Simulation summary

monoclinic Al3Pt2SrBa (Cm); LDA; density of electronic states g(E) within roughly 0.4 eV on either side of the Fermi level 0.510 states/eV per atom
monoclinic Au2KCs3P2 (Pm); EV93; calculated widest gap in the density of states around EF 1.067 eV; calculated energy separation between the highest filled and lowest empty states 1.067 eV
hexagonal WTaGe (P-62m); PET-MAD-S 1.6 (machine-learned potential); K0 215 GPa
AgInSe2 (R-3m), Te substituting for Se, 1 in 26; GGA-PBEsol; density of electronic states g(E) within roughly 0.4 eV on either side of the Fermi level 0.360 states/eV per atom